Calculated properties

According to HISS, the (010) surface of Ba3Al4 [Immm] (12.7 Å film) has an electronic DOS in a window of about ±0.2 eV centered on the Fermi energy of 0.670 states/eV per atom. According to r2SCAN, the (11-20) Co2NiAl3 surface [P3m1, trigonal] (5.4 Å thick) has an electronic DOS in a window of about ±0.2 eV centered on the Fermi energy of 0.558 states/eV per atom, a spin polarization ratio near the Fermi energy of -21.60 % and a maximum atom-resolved spin moment of 1.983 μ_B. According to HISS, the (11-20) surface of BaPtZn [P-6m2] (13.2 Å film) (remark: doubtful) has an electronic DOS in a window of about ±0.2 eV centered on the Fermi energy of 0.323 states/eV per atom. At the SOGGA level, the (110) PtCu2Al surface [F-43m, cubic] (8.4 Å thick) (remark: doubtful) shows an electronic DOS in a window of about ±0.2 eV centered on the Fermi energy of 0.300 states/eV per atom. At the HSE12s level, the (100) surface of MgTi2Pt2 [P4/mbm] (7.5 Å film) shows an electronic DOS in a window of about ±0.2 eV centered on the Fermi energy of 0.626 states/eV per atom. At the r2SCAN level, the (001) surface of WIr3 [Pmmn] (9.6 Å film) shows an electronic DOS in a window of about ±0.2 eV centered on the Fermi energy of 0.963 states/eV per atom. According to PBEsol, Mg6IrPd2 [P-3m1, trigonal] has an electronic DOS in a window of about ±0.2 eV centered on the Fermi energy of 0.361 states/eV per atom, an arithmetic mean of the Voigt and Reuss shear moduli of 27.11 GPa, an aggregate Young's modulus Y (VRH) of 72.62 GPa, a c11 of 146.4 GPa, a c12 of 60.96 GPa and a c13 of 34.12 GPa. At the LDA+U level, MgNd2Ni2 [P4/mbm, tetragonal] shows an electronic DOS in a window of about ±0.2 eV centered on the Fermi energy of 0.715 states/eV per atom, a spin polarization ratio near the Fermi energy of 7.08 % and a maximum atom-resolved spin moment of 2.910 μ_B. At the optPBE-vdW level, the (101) Y4Sc3 surface [I4/mmm, tetragonal] (10.2 Å thick) shows an electronic DOS in a window of about ±0.2 eV centered on the Fermi energy of 1.803 states/eV per atom. According to r2SCAN, the (010) La3PdGe3 surface [Imm2, orthorhombic] (10.8 Å thick) has an electronic DOS in a window of about ±0.2 eV centered on the Fermi energy of 0.893 states/eV per atom. At the HSE06 level, the (11-20) surface of Ca2LaAg2Ge2 [R-3m] (4.6 Å film) shows an electronic DOS in a window of about ±0.2 eV centered on the Fermi energy of 0.512 states/eV per atom. At the r2SCAN level, the (110) ScPdIn2 surface [C2/m, monoclinic] (9.0 Å thick) shows an electronic DOS in a window of about ±0.2 eV centered on the Fermi energy of 0.577 states/eV per atom. According to PBEsol, the (010) CrPt5 surface [Cmmm, orthorhombic] (5.8 Å thick) has an electronic DOS in a window of about ±0.2 eV centered on the Fermi energy of 1.265 states/eV per atom, a spin polarization ratio near the Fermi energy of 34.26 % and a maximum atom-resolved spin moment of 2.477 μ_B. According to PBEsol, ScSeS [C2/m, monoclinic] has an electronic DOS in a window of about ±0.2 eV centered on the Fermi energy of 0.102 states/eV per atom. At the r2SCAN level, the (010) Au6Ag5Ge surface [C2/m, monoclinic] (8.6 Å thick) shows an electronic DOS in a window of about ±0.2 eV centered on the Fermi energy of 0.344 states/eV per atom. At the PBEsol level, the (010) Sc6Au5Ga surface [Cmmm, orthorhombic] (21.4 Å thick) (remark: doubtful) shows an electronic DOS in a window of about ±0.2 eV centered on the Fermi energy of 0.736 states/eV per atom. According to HSE06, the (0001) surface of InSn3 [P63/mmc] (10.9 Å film) (remark: doubtful) has an electronic DOS in a window of about ±0.2 eV centered on the Fermi energy of 0.442 states/eV per atom. At the TASK level, a (11-20) thin film of Mg2YAs2 (~11 Å thick, indexed on the ordered crystal's axes, outermost Mg replaced by Al) shows an electronic DOS in a window of about ±0.2 eV centered on the Fermi energy of 0.196 states/eV per atom. According to HSE06, MgZr3Pt2PdIn2 [Amm2, orthorhombic] has an electronic DOS in a window of about ±0.2 eV centered on the Fermi energy of 0.315 states/eV per atom. According to HSE06, the (100) Ta2Ru5As surface [Pbam, orthorhombic] (10.8 Å thick) has an electronic DOS in a window of about ±0.2 eV centered on the Fermi energy of 0.376 states/eV per atom. According to HSE06, the (100) Sc2CoAl4Ge2 surface [I4/mmm, tetragonal] (4.0 Å thick) has an electronic DOS in a window of about ±0.2 eV centered on the Fermi energy of 0.511 states/eV per atom. According to r²SCAN+rVV10, ScZrPSe [R3m, rhombohedral] has an electronic DOS in a window of about ±0.2 eV centered on the Fermi energy of 0.284 states/eV per atom and a Fermi velocity averaged over the Fermi surface of 3.314 10⁵ m/s. According to MS0, PtNiAl2 [Fm-3m, cubic] has an electronic DOS in a window of about ±0.2 eV centered on the Fermi energy of 0.383 states/eV per atom and a Fermi velocity averaged over the Fermi surface of 8.063 10⁵ m/s. According to PBEsol, Sc4IrCu2Al [R-3m, rhombohedral] has an electronic DOS in a window of about ±0.2 eV centered on the Fermi energy of 0.601 states/eV per atom, an arithmetic mean of the Voigt and Reuss shear moduli of 47.40 GPa, an aggregate Young's modulus Y (VRH) of 123.9 GPa, a c11 of 177.7 GPa, a c12 of 85.70 GPa and a c13 of 58.83 GPa. At the HSE06 level, the (100) surface of Ta7Nb [I4/mmm] (9.3 Å film) (remark: doubtful) shows an electronic DOS in a window of about ±0.2 eV centered on the Fermi energy of 1.029 states/eV per atom. At the optB88-vdW level, Ca3RhCu [Pmmn, orthorhombic] (remark: doubtful) shows an electronic DOS in a window of about ±0.2 eV centered on the Fermi energy of 0.543 states/eV per atom. According to HISS+SOC, the (11-20) Ta2VC2 surface [R-3m, rhombohedral] (4.6 Å thick) has an electronic DOS in a window of about ±0.2 eV centered on the Fermi energy of 0.465 states/eV per atom. At the MS1 level, the (110) BaMg3Ga2 surface [C2/m, monoclinic] (8.8 Å thick) shows an electronic DOS in a window of about ±0.2 eV centered on the Fermi energy of 0.622 states/eV per atom. At the r²SCAN+D3(BJ) level, La4Ga2Al [R-3m, rhombohedral] shows an electronic DOS in a window of about ±0.2 eV centered on the Fermi energy of 0.973 states/eV per atom. At the HSE06+D3(BJ) level, PtTa2Se6 [C2/m, monoclinic] shows an electronic DOS in a window of about ±0.2 eV centered on the Fermi energy of 0.138 states/eV per atom. At the HSE12s level, PtPd4 [I4/m, tetragonal] shows an electronic DOS in a window of about ±0.2 eV centered on the Fermi energy of 1.327 states/eV per atom. According to optPBE-vdW, a (100) thin film of BaMgIn3 (~7 Å thick, outermost In replaced by Ga) has an electronic DOS in a window of about ±0.2 eV centered on the Fermi energy of 0.670 states/eV per atom.